Calculated properties

LaY₃Lu₂N₆ (C2) by WC (remark: doubtful: it includes the strain energy of another functional's geometry) -> formation energy -2.04 eV per atom
Sc₃Rh₂In₃ (P6̄2m) by PET-OMAD-S (machine-learned potential) -> formation energy -0.72 eV per atom
Ni4MnFe3 (I4/mmm) by mBEEF (remark: doubtful: it includes the strain energy of another functional's geometry) -> formation energy -0.10 eV per atom
MgAs₃P (Pc) by HSE06 -> formation energy -0.31 eV per atom
MgZnSiO₄ (P2/m) by WC (remark: doubtful: it includes the strain energy of another functional's geometry) -> formation energy -2.33 eV per atom
Cu2ZnGa2S5 (Cm) by LDA -> formation energy -0.73 eV per atom
AgSb₃Te₄ (I4/mmm) by HSE06 -> formation energy -0.03 eV per atom
Ti₄FePd₃ (P4/mmm) by PET-OMat-S (machine-learned potential) -> formation energy -0.50 eV per atom